Simulation summary

Task: estimate the HSE06 result for a C-for-O substitution next to H at an interstitial site in baddeleyite-type HfO2 (on the O site with 3 Hf neighbours at a mean 2.08 Å, net spin 0 μB at charge +3 and 1 μB at charge +2, in a metastable form at charge +3) (remark: it has rearranged away from the named sites; one charge is never the lowest (negative U)).
Answer: offset ΔQ of the potential energy curve minima for charge states +3 and +2 5.67 amu^½ Å and max. atomic displacement, +3/+2 0.77 Å

Q: What does HSE06 give for an As-for-Si substitution in β-Si3N4 (net spin 1 μB at charge 0 and 0 μB at charge -1, in a metastable form at charge -1) (remark: one charge is never the lowest (negative U))?
A: The offset ΔQ of the potential energy curve minima for charge states 0 and -1 is 3.50 amu^½ Å and the max. atomic displacement, 0/-1 is 0.66 Å.

Q: What does DD-r2SCAN give for a Sb-for-Si substitution next to a vacant Ge site in zincblende SiGe (F-43m, #216) (an ordered alloy, net spin 0 μB at charge -1 and 1 μB at charge -2) (remark: it has rearranged away from the named sites; the same atoms are lower as another defect)?
A: The offset ΔQ of the potential energy curve minima for charge states -1 and -2 is 9.24 amu^½ Å and the max. atomic displacement, -1/-2 is 0.64 Å.

Task: estimate the HISS result for a B-for-Ga substitution next to a vacant Ga site in wurtzite GaN (P63mc, #186) (net spin 3 μB at charge 0 and 2 μB at charge -1, in a metastable form at charge -1) (remark: the spin is unsure).
Answer: offset ΔQ of the potential energy curve minima for charge states 0 and -1 1.81 amu^½ Å and max. atomic displacement, 0/-1 0.12 Å

Q: What does HSE06 give for a C-for-O substitution in monoclinic Ga2O3 (on the O site with 3 Ga neighbours at a mean 1.87 Å, net spin 0 μB at charge 0 and 1 μB at charge -1)?
A: The offset ΔQ of the potential energy curve minima for charge states 0 and -1 is 4.06 amu^½ Å and the max. atomic displacement, 0/-1 is 0.62 Å.

Task: estimate the r2SCAN result for a Ga-for-P substitution in zincblende InP (net spin 1 μB at charge -1 and 0 μB at charge -2).
Answer: offset ΔQ of the potential energy curve minima for charge states -1 and -2 3.17 amu^½ Å and max. atomic displacement, -1/-2 0.12 Å

Task: estimate the r2SCAN result for N on O's site in alpha-quartz SiO2 (P3221) (net spin 2 μB at charge +1 and 1 μB at charge 0).
Answer: offset ΔQ of the potential energy curve minima for charge states +1 and 0 2.17 amu^½ Å and max. atomic displacement, +1/0 0.30 Å

Q: What does HISS give for a Bi-for-In substitution in bixbyite In2O3 (on the In site with 6 O neighbours at a mean 2.19 Å, net spin 0 μB at charge +2 and 1 μB at charge +1, in a metastable form at charge +2)?
A: The offset ΔQ of the potential energy curve minima for charge states +2 and +1 is 1.70 amu^½ Å and the max. atomic displacement, +2/+1 is 0.14 Å.

Task: estimate the DD-r2SCAN result for a vacant Hf site in tetragonal HfSiO4 (I41/amd, #141) (net spin 1 μB at charge -3 and 0 μB at charge -4) (remark: one charge is never the lowest (negative U)).
Answer: offset ΔQ of the potential energy curve minima for charge states -3 and -4 2.70 amu^½ Å and max. atomic displacement, -3/-4 0.18 Å

Q: What does DD-r2SCAN give for a Mg substitutional in diamond cubic Si (Fd-3m, #227) (net spin 1 μB at charge -1 and 0 μB at charge -2)?
A: The offset ΔQ of the potential energy curve minima for charge states -1 and -2 is 1.29 amu^½ Å and the max. atomic displacement, -1/-2 is 0.13 Å.

Task: estimate the HSE06 result for an O vacancy near the interface of amorphous ZrO2 on amorphous Al2O3 (4.2 Å into the amorphous Al2O3 from interface 2, at a site bonded to 3 Al) (remark: one site in one model; includes a wider rearrangement of the stack; a lower structure may be missing; this method missed its lab check; includes rebonding).
Answer: total mass-weighted displacement, +2/0 18.9 amu^½ Å

Task: estimate the HSE06 result for a vacancy of C next to a vacancy of Si in 4H-SiC (P63mc) (on the hexagonal site of Si and the quasi-cubic site of C, net spin 1 μB at charge +1 and 2 μB at charge 0) (remark: the spin is unsure; may be a broken-symmetry spin state).
Answer: offset ΔQ of the potential energy curve minima for charge states +1 and 0 0.73 amu^½ Å and max. atomic displacement, +1/0 0.07 Å

Task: estimate the HISS result for a vacant Ga site in CuAu-type InGaAs2 (net spin 0 μB at charge -1 and 1 μB at charge -2) (remark: the spin is unsure; may be a broken-symmetry spin state).
Answer: offset ΔQ of the potential energy curve minima for charge states -1 and -2 9.13 amu^½ Å and max. atomic displacement, -1/-2 0.45 Å

Q: What does DD-r2SCAN give for a Pt-for-Hf substitution in monoclinic HfZrO4 (Pc, #7) (net spin 1 μB at charge -3 and 0 μB at charge -4) (remark: it has rearranged away from the named sites; one charge is never the lowest (negative U))?
A: The offset ΔQ of the potential energy curve minima for charge states -3 and -4 is 13.01 amu^½ Å and the max. atomic displacement, -3/-4 is 0.85 Å.

Task: estimate the r2SCAN result for an Os-for-Zr substitution in m-ZrO2 (net spin 2 μB at charge +2 and 3 μB at charge +1).
Answer: offset ΔQ of the potential energy curve minima for charge states +2 and +1 4.47 amu^½ Å and max. atomic displacement, +2/+1 0.47 Å

Task: estimate the DD-r2SCAN result for a Pd-for-Al substitution in sapphire (Al2O3) (net spin 2 μB at charge -1 and 1 μB at charge -2).
Answer: offset ΔQ of the potential energy curve minima for charge states -1 and -2 2.79 amu^½ Å and max. atomic displacement, -1/-2 0.23 Å

Task: estimate the HSE06 result for O vacancy in the vicinity of the a-InGaZnO4/a-SiO2 interface (6.3 Å into the amorphous InGaZnO4 from interface 2, at a site bonded to 2 In + 2 Zn) (remark: one site in one model; one charge is only metastable; the glass itself may hold the carrier; not converged with the cell's size; an unsure charge correction; a lower structure may be missing; this method missed its lab check; includes rebonding).
Answer: total mass-weighted displacement, +2/0 20.9 amu^½ Å

Q: What does HSE06 give for an O vacancy near the interface of HfO2 on Si(001) (4.2 Å into the amorphous HfO2 from interface 2, the lower (001) face of Si against HfO2, at a site bonded to 3 Hf) (remark: one site in one model; one charge is only metastable; the defect moves or rebonds away from this site; not converged with the cell's size; a lower structure may be missing; this method missed its lab check; includes rebonding)?
A: The total mass-weighted displacement, +2/0 is 16.0 amu^½ Å.

Q: What does DD-r2SCAN give for a vacant La site in hexagonal La2O3 (net spin 1 μB at charge -2 and 0 μB at charge -3) (remark: one charge is never the lowest (negative U))?
A: The offset ΔQ of the potential energy curve minima for charge states -2 and -3 is 3.90 amu^½ Å and the max. atomic displacement, -2/-3 is 0.26 Å.

Task: estimate the HSE06 result for an O vacancy near the interface of SiO2 on Si3N4 (4.1 Å into the amorphous SiO2 from interface 2, at a site bonded to 2 Si) (remark: one site in one model; a metastable level; not converged with the cell's size; this method missed its lab check; includes rebonding).
Answer: total mass-weighted displacement, 0/-1 16.0 amu^½ Å

Q: What does HSE06 give for S on O's site in InGaZnO4 (P2/m) (with its cations ordered, on the O site with 1 Ga + 3 In neighbours at a mean 2.15 Å, net spin 1 μB at charge +1 and 0 μB at charge 0, in a metastable form at charge +1) (remark: one charge is never the lowest (negative U))?
A: The offset ΔQ of the potential energy curve minima for charge states +1 and 0 is 2.91 amu^½ Å and the max. atomic displacement, +1/0 is 0.26 Å.

Task: estimate the HSE06 result for hydrogen interstitial close to the amorphous HfO2/amorphous InGaZn4O7 interface (1.8 Å into the amorphous HfO2 from interface 1, bonded to 1 O at charge +1, bonded to 1 Ga + 1 Zn at charge -1) (remark: one site in one model; one charge is only metastable; its depth differs with its charge; this method missed its lab check; includes rebonding).
Answer: total mass-weighted displacement, +1/-1 11.1 amu^½ Å

Q: What does HISS give for a vacant O site in cubic Y2O3 (net spin 0 μB at charge +2 and 1 μB at charge +1)?
A: The offset ΔQ of the potential energy curve minima for charge states +2 and +1 is 2.59 amu^½ Å and the max. atomic displacement, +2/+1 is 0.15 Å.

Task: estimate the HSE06 result for an N dangling bond (backed by two Si) near the interface of Si3N4 on Si(111) (0.8 Å into the amorphous Si3N4 from interface 1) (remark: one site in one model; one charge is only metastable; the glass itself may hold the carrier; a nearby site is lower; a lower state of another sort isn't counted; this method missed its lab check; includes rebonding).
Answer: total mass-weighted displacement, +1/0 4.9 amu^½ Å

Task: estimate the HSE06 result for an O vacancy near the interface of a HfO2 and SiO2 bilayer on Si(110), HfO2 outermost (0.9 Å into the amorphous HfO2 from interface 2, the first interface of SiO2 with HfO2, at a site bonded to 3 Hf) (remark: one site in one model; a lower structure may be missing; this method missed its lab check; includes rebonding).
Answer: total mass-weighted displacement, +2/0 26.6 amu^½ Å

Q: What does r2SCAN give for H at an interstitial site in wurtzite AlN (net spin 0 μB at charge +1 and 1 μB at charge 0, in a metastable form at charge 0) (remark: one charge is never the lowest (negative U))?
A: The offset ΔQ of the potential energy curve minima for charge states +1 and 0 is 2.60 amu^½ Å and the max. atomic displacement, +1/0 is 0.36 Å.

Q: What does HSE06 give for oxygen interstitial close to the amorphous Al2O3/amorphous InGaZnO4 interface (5.0 Å into the amorphous Al2O3 from interface 2, bonded to 2 Al + 1 O at charge 0, bonded to 3 Al at charge -2) (remark: one site in one model; a metastable level; not converged with the cell's size; this method missed its lab check; includes rebonding)?
A: The total mass-weighted displacement, 0/-1 is 16.7 amu^½ Å.

Q: What does DD-r2SCAN give for a vacancy next to F at an interstitial site in α-Ge (net spin 1 μB at charge 0 and 2 μB at charge -1) (remark: the spin is unsure)?
A: The offset ΔQ of the potential energy curve minima for charge states 0 and -1 is 2.72 amu^½ Å and the max. atomic displacement, 0/-1 is 0.12 Å.

Q: What does HISS give for an O-for-P substitution in zincblende GaP (F-43m, #216) (net spin 0 μB at charge +1 and 1 μB at charge 0) (remark: this level is far from its measurements)?
A: The offset ΔQ of the potential energy curve minima for charge states +1 and 0 is 3.65 amu^½ Å and the max. atomic displacement, +1/0 is 0.40 Å.

Q: What does HSE06 give for interstitial H near the GeO2/Ge(001) interface (3.7 Å into the amorphous GeO2 from interface 1, bonded to 1 O at charge +1, bonded to 1 O at charge -1) (remark: one site in one model; one charge is only metastable; the H stays a proton, with its electrons on the stack's own atoms; this method missed its lab check)?
A: The total mass-weighted displacement, 0/-1 is 6.6 amu^½ Å.